DFT results

Pb3O4 (Pbam) by r²SCAN with spin–orbit coupling => spin-orbit-induced spin splitting in the valence band 0.00 meV, valence-band linear Rashba/Dresselhaus spin-splitting coefficient 0.00 eV Å, conduction-band spin splitting 0.00 meV, CB spin-splitting coefficient α 0.00 eV Å
jadarite NaLiHSiB3O8 by r²SCAN with spin–orbit coupling => spin-orbit-induced spin splitting in the valence band 0.00 meV, valence-band linear Rashba/Dresselhaus spin-splitting coefficient 0.00 eV Å, conduction-band spin splitting 0.00 meV, CB spin-splitting coefficient α 0.00 eV Å
ordered K0.5Li0.5ZnCl3 (C2/c) by r²SCAN with spin–orbit coupling => spin-orbit-induced spin splitting in the valence band 0.00 meV, valence-band linear Rashba/Dresselhaus spin-splitting coefficient 0.00 eV Å, conduction-band spin splitting 0.00 meV, CB spin-splitting coefficient α 0.00 eV Å
GaSbO3 (Pcca) by r²SCAN with spin–orbit coupling => spin-orbit-induced spin splitting in the valence band 0.00 meV, valence-band linear Rashba/Dresselhaus spin-splitting coefficient 0.00 eV Å, conduction-band spin splitting 0.00 meV, CB spin-splitting coefficient α 0.00 eV Å
ordered AuI0.75Cl0.25 (Cmm2) by r²SCAN with spin–orbit coupling => spin-orbit-induced spin splitting in the valence band 0.00 meV, conduction-band spin splitting 9 meV, CB spin-splitting coefficient α 0.24 eV Å
Li2SnSe3·7H2O (P-1) by r²SCAN with spin–orbit coupling => spin-orbit-induced spin splitting in the valence band 0.00 meV, valence-band linear Rashba/Dresselhaus spin-splitting coefficient 0.00 eV Å, conduction-band spin splitting 0.00 meV, CB spin-splitting coefficient α 0.00 eV Å
LaBr2F (P63/mmc) by r²SCAN with spin–orbit coupling => spin-orbit-induced spin splitting in the valence band 0.00 meV, valence-band linear Rashba/Dresselhaus spin-splitting coefficient 0.00 eV Å, conduction-band spin splitting 0.00 meV, CB spin-splitting coefficient α 0.00 eV Å
KYbBr3 (Cm) by r²SCAN with spin–orbit coupling => spin-orbit-induced spin splitting in the valence band 5 meV, valence-band linear Rashba/Dresselhaus spin-splitting coefficient 0.08 eV Å, conduction-band spin splitting 0.00 meV, CB spin-splitting coefficient α 0.09 eV Å
NaTlGa2Te4 (I422) by r²SCAN with spin–orbit coupling => spin-orbit-induced spin splitting in the valence band 4 meV, conduction-band spin splitting 82 meV
LiBaBiSe3 (P21/m) by r²SCAN with spin–orbit coupling => spin-orbit-induced spin splitting in the valence band 0.00 meV, valence-band linear Rashba/Dresselhaus spin-splitting coefficient 0.00 eV Å, conduction-band spin splitting 0.00 meV, CB spin-splitting coefficient α 0.00 eV Å
C7H7ClN2 (P-1) by r²SCAN with spin–orbit coupling => spin-orbit-induced spin splitting in the valence band 0.00 meV, valence-band linear Rashba/Dresselhaus spin-splitting coefficient 0.00 eV Å, conduction-band spin splitting 0.00 meV, CB spin-splitting coefficient α 0.00 eV Å
ordered Pb2AsS3I0.5Cl0.5 (Pmn21) by r²SCAN with spin–orbit coupling => spin-orbit-induced spin splitting in the valence band 0.00 meV, conduction-band spin splitting 4 meV
(H3O)PF6 (P-1) by r²SCAN with spin–orbit coupling => spin-orbit-induced spin splitting in the valence band 0.00 meV, valence-band linear Rashba/Dresselhaus spin-splitting coefficient 0.00 eV Å, conduction-band spin splitting 0.00 meV, CB spin-splitting coefficient α 0.00 eV Å
ordered Cs1.5K0.5InCl3 (C2/m) by r²SCAN with spin–orbit coupling => spin-orbit-induced spin splitting in the valence band 0.00 meV, valence-band linear Rashba/Dresselhaus spin-splitting coefficient 0.00 eV Å, conduction-band spin splitting 0.00 meV, CB spin-splitting coefficient α 0.00 eV Å
Ti3SnO8 (Immm) by r²SCAN with spin–orbit coupling => spin-orbit-induced spin splitting in the valence band 0.00 meV, valence-band linear Rashba/Dresselhaus spin-splitting coefficient 0.00 eV Å, conduction-band spin splitting 0.00 meV, CB spin-splitting coefficient α 0.00 eV Å
Ag3CuSe2 (Ibam) by r²SCAN with spin–orbit coupling => spin-orbit-induced spin splitting in the valence band 0.00 meV, valence-band linear Rashba/Dresselhaus spin-splitting coefficient 0.00 eV Å, conduction-band spin splitting 0.00 meV, CB spin-splitting coefficient α 0.00 eV Å
RbKSrCl4 (I4mm) by r²SCAN with spin–orbit coupling => spin-orbit-induced spin splitting in the valence band 0.00 meV, conduction-band spin splitting 0.00 meV
BaCuAs (P213) by r²SCAN with spin–orbit coupling => spin-orbit-induced spin splitting in the valence band 0.00 meV, conduction-band spin splitting 17 meV
HfGeTe3 (Pnma) by r²SCAN with spin–orbit coupling => spin-orbit-induced spin splitting in the valence band 0.00 meV, valence-band linear Rashba/Dresselhaus spin-splitting coefficient 0.00 eV Å, conduction-band spin splitting 0.00 meV, CB spin-splitting coefficient α 0.00 eV Å
Bi2Te7Cl8 (P-1) by r²SCAN with spin–orbit coupling => spin-orbit-induced spin splitting in the valence band 0.00 meV, valence-band linear Rashba/Dresselhaus spin-splitting coefficient 0.00 eV Å, conduction-band spin splitting 0.00 meV, CB spin-splitting coefficient α 0.00 eV Å
MgInF5 (C2/c) by r²SCAN with spin–orbit coupling => spin-orbit-induced spin splitting in the valence band 0.00 meV, valence-band linear Rashba/Dresselhaus spin-splitting coefficient 0.00 eV Å, conduction-band spin splitting 0.00 meV, CB spin-splitting coefficient α 0.00 eV Å
Rb2Ni2PdS4 (Fmmm) by r²SCAN with spin–orbit coupling => spin-orbit-induced spin splitting in the valence band 0.00 meV, valence-band linear Rashba/Dresselhaus spin-splitting coefficient 0.00 eV Å, conduction-band spin splitting 0.00 meV, CB spin-splitting coefficient α 0.00 eV Å
Sr7HfN6 (Pbcn) by r²SCAN with spin–orbit coupling => spin-orbit-induced spin splitting in the valence band 0.00 meV, valence-band linear Rashba/Dresselhaus spin-splitting coefficient 0.00 eV Å, conduction-band spin splitting 0.00 meV, CB spin-splitting coefficient α 0.00 eV Å
CdSiO3 (C2/c) by r²SCAN with spin–orbit coupling => spin-orbit-induced spin splitting in the valence band 0.00 meV, valence-band linear Rashba/Dresselhaus spin-splitting coefficient 0.00 eV Å, conduction-band spin splitting 0.00 meV, CB spin-splitting coefficient α 0.00 eV Å